First-principles data

compound	space group	system	method	theoretical Eg [eV]
Ca2MgAsSb	Cmc2_1	at 6 GPa	DFT-r2SCAN	1.14